{"formula": "InGaZnO4 in a low-density amorphous state at 5.24 g/cm³", "case": "O atom (bonded to 3 In and 1 Zn; 2.65 Å from the defect) at an O vacancy (charge +2; the missing O was bonded to 2 In and 2 Zn; nearest metals Zn at 2.3 Å, Zn at 3.1 Å, In at 3.1 Å and In at 3.2 Å)", "xc": "LAK on r²SCAN geometries", "remark": "such values missed their lab check; a learned potential made the glass; the sign means little, as η is near 1", "quadrupole coupling C_Q of ¹⁷O [MHz]": 1.85}